First-principles data

When AgMgInSe3 (C2221) is calculated with r2SCAN+rVV10, the magnetic moment is 0.00 μB per atom.